Computed values

1. Tl$_3$Y$_3$NpSe$_8$ (R-3m): r2SCAN+rVV10 electron effective mass in the ab plane 2.9 m0
2. Cs$_2$Fe$_2$P$_3$O$_8$F$_7$ (Aea2): r2SCAN+U separation of the two highest valence bands in the VBM spin channel 0.03 eV